First-principles data

- 1T-SnS<sub>2</sub>, +2.4% shear strain between [1-100] and [11-20]: r2SCAN+D3(BJ) hole effective mass (harmonic mean over directions) 1.176 m₀, ΔE vs. the undeformed cell 2.075 meV/atom, tangential stress 1.206 GPa
- β-KrF2 [P42/mnm]: GLLB-SC hole effective mass (harmonic mean over directions) 1.811 m₀
- ordered In<sub>0.2</sub>Ga<sub>0.2</sub>Al<sub>0.6</sub>P [R3m], +2.4% biaxial strain in the (0001) plane: LDA hole effective mass (harmonic mean over directions) 0.280 m₀
- α-WCl<sub>6</sub>, +6.75% shear strain between [1-100] and [11-20]: LDA hole effective mass (harmonic mean over directions) 3.335 m₀
- CdSnZn<sub>2</sub>Te<sub>4</sub> [I-4]: GLLB-SC hole effective mass (harmonic mean over directions) 0.527 m₀
- TiSHBr [R3m]: r2SCAN+D3(BJ) hole effective mass (harmonic mean over directions) 1.383 m₀, median energy of optical transitions 4.234 eV
- Al2SeS [P21/m], on the lattice of Ga2SeS: MS-PBEl hole effective mass (harmonic mean over directions) 0.596 m₀
- delafossite AgInO2 [R-3m], -3% biaxial strain in the (11-20) plane, other dimensions held: r²SCAN (remark: doubtful) hole effective mass (harmonic mean over directions) 0.749 m₀